Simulation summary

1. Na2Sc2S3Te (C2), using the Na2Al2S3Te cell parameters: Hartree-Fock+SOC calculated min. direct gap 9.410 eV
2. InAlN2 (Pmn21): r2SCAN wavenumber of the lowest-lying optical phonon at the Brillouin zone centre (negative if imaginary) 106.2 cm-1, mean κ_lat (T = 300 K) 65.94 W/m·K, isotropic average of the lattice thermal conductivity tensor at room temperature in the absence of isotopic disorder 66.34 W/m·K